Ge(111) with one H on each top Ge atom, etch step (*Ge)GeCl3 + Cl(g) → *Ge• + GeCl4(g) (Cl• breaking the last Ge-Ge back bond), surface unit cell of 1.25 nm²; r2SCAN+rVV10 (remark: its electronic state is in doubt; the saddle covers only a later part of the step); interatomic Ge-Cl distance in the activated complex (bond made by the reaction) 2.15 Å; Ge-Ge distance at the transition state, a bond that the reaction breaks 3.10 Å; lower limit of the imaginary vibrational frequency at the transition state 46 cm⁻¹